DFT results

formula  symmetry  method  cell volume per atom [Å³ per atom]
AlCuBO4  Pnma  r²SCAN+U  8.7
IrH3F6  Im-3  r²SCAN+rVV10  13.4
SnMg7ScCa  Amm2  r²SCAN  24.4
Sc6Se5S  C2/m  r²SCAN  20.1
Co5Pt4  Cmcm  r²SCAN  13.1
ordered Ga0.5Al0.5O  Pna21  r²SCAN  14.2
Ga10ZnPdTi4  Pmmm  r²SCAN  15.3
Al2InN3  P63mc  r²SCAN+rVV10  12.0
GeTe3  P-3m1  r²SCAN+rVV10  28.5
Ti31TmC32  C2/m  r²SCAN  10.3
Ta3Sc2KN6  P-6m2  r²SCAN  11.7
Ga16AlSn7O39F  Pm  r²SCANh  11.6
Ba2P7Br  P21/m  r²SCAN  26.3
ordered LiMg0.5Cd0.5AlP2  I-4  r²SCAN  19.2
ordered Rb0.25K0.25Li0.5MnAs  Pmma  r²SCAN  22.0
NbLiSiO5  P21/c  r²SCAN  12.1